Calculated properties

## Ta(CO)3 adsorbate on Al3Ta(110), Al-terminated
r²SCAN+rVV10//rev-vdW-DF2 results
remark: the same calculation in rev-vdW-DF2 missed its lab check
formation energy referenced to solid Ta and gas-phase CH4, H2O and H2: 5.30 eV

## Ru(Me-amd)(CO) adsorbed on Ru(10-11), Me-amd: N,N'-dimethylacetamidinate
r²SCAN+rVV10//rev-vdW-DF2 results
remark: the same calculation in rev-vdW-DF2 missed its lab check; close to its periodic image, so may depend on the cell's size
formation energy relative to Ru(s), CH4(g), NH3(g), H2O(g) and H2(g): 4.11 eV

## CH3CHC adsorbate on Al3Ti(110), Al-terminated
rev-vdW-DF2 results
remark: this method missed its lab check
E_form using CH4 gas and H2 gas as references: 2.85 eV

## P2(ads) on Ir(111)
rev-vdW-DF2 results
remark: this method missed its lab check
E_form using PH3 gas and H2 gas as references: -3.53 eV